BEEF-vdW run on Ge4Zn2O4Br3Cl (space group P1), at 4 GPa finished: volume = 17.9 Å³ per atom
GGA-PBEsol run on Ca2As2O7 (calcium pyroarsenate) (space group P-1) finished: median energy of the optical transitions = 9.331 eV
DFT-LDA run on Mn8Sn (space group I4/mmm), under uniaxial strain of -1% in the [001] direction finished: calculated band gap = 0.00 eV
GGA-PBEsol run on wurtz-stannite Ag2CdGeS4 finished: median energy of the optical transitions = 4.819 eV
r2SCAN+D3(BJ)-ATM run on TaSn2 (space group P6422) finished: density of states within about 0.2 eV of the Fermi level = 0.477 states/eV per atom, energy relative to the Fddd structure = 108.1 meV/atom
GGA-PBEsol run on Heusler MnCo2Ge, +1.5% biaxial strain parallel to (001) finished: orbital moment of the most magnetic element = 0.015 μB, energy relative to the unstrained cell = 4.176 meV/atom, mean in-plane stress, positive in tension = 3.974 GPa
r2SCAN-L run on CoPt2Ni3GeSi5 (space group Pmm2) finished: density of states within about 0.4 eV of the Fermi level = 0.293 states/eV per atom
r2SCAN meta-GGA run on CsCl-type CuTi finished: bulk modulus = 138 GPa
GGA-PBEsol run on SrNiGa6 (space group P4/mmm), using the CaNiGa6 cell parameters finished: elastic constant C33 = 145.3 GPa, elastic constant C44 = 41.12 GPa, Poisson's ratio (Hill average) = 0.285, longitudinal speed of sound in a polycrystal = 4.661 km/s, transverse speed of sound in a polycrystal = 2.557 km/s, elastic Debye temperature = 327.5 K
MACE-MPA-0 (machine-learned potential) run on MnAl6Ge2 (space group P-62m) finished: bulk modulus = 80 GPa
SCAN+rVV10 run on Co2Ag3Ir3 (space group Amm2) finished: net magnetic moment = 0.67 μB per atom
GGA-PBEsol run on MoCo5Si4 (space group P4/mmm) finished: density = 7.732 g/cm³, mean distance to the nearest neighbour = 2.378 Å, lattice constant a = 2.677 Å, lattice constant c = 15.07 Å, mean distance from the Co site to its first shell of neighbours = 2.478 Å